DFT (r2SCAN) predicts that zirconium molybdenum palladium silicide (Zr3MoPd2Si3) in No. 38 (remark: doubtful) has a λep of 0.524 and an electron mean free path (EMFP) at room temperature of 3.698 nm. sX-LDA predicts that InAl4SbAs4 in Imm2 has a calculated band gap of 1.25 eV. DFT-PBEsol predicts that iron germanide (FeGe2) in No. 140 (uniaxially strained by -1.6% along [001]) has a density of states N(E) averaged over approximately EF ± 0.2 eV of 0.461 states/eV per atom, a spin polarisation near the Fermi level of -25.09 %, a maximum local spin moment of 1.200 μ_B, a strain energy Es of 3.015 meV/atom and a σ (uniaxial, tension positive) of -4.490 GPa. Experimentally, unstrained FeGe2 (I4/mcm) has an ordered moment of 1 μB (for Fe, 4.2 K, approximate). DFT (LDA) predicts that the In-Zn compound InZn in No. 227 has a ΔHf of 0.22 eV/atom. DFT (r2SCAN) gives vanadium cadmium iodide (VCdI4) in No. 12 an electron effective mass m* of 0.47 m_e. DFT (r2SCAN) predicts that Ba3B2Ti3O12 in No. 189 (biaxially strained by +1.6% in the (0001) plane) has a strain energy Es of 5.292 meV/atom and an avg. in-plane stress (+ = tension) of 3.978 GPa. DFT (r2SCAN) predicts that CoLi7 in I4/mmm (remark: without LO-TO splitting) has a highest Γ-point phonon frequency of 389 1/cm. DFT-PBEsol predicts that rutile (TiO2) (under 2.5 GPa pressure) has a calculated minimum direct energy gap of 1.876 eV. Experimentally, TiO2 (rutile, P42/mnm) at ambient pressure has a smallest direct gap of 3.2 eV.